Computed values

Cs2CrSe2 in Ibam, u: 6.3, double counting: following, kelvin: 600 by PBEsol+DMFT at 600 K with U = 6.3 eV → proportion of states on the magnetic ions at the poorer edge of the DMFT band gap, defined as 0 if the gap is absent or set by a broad band 0.0 %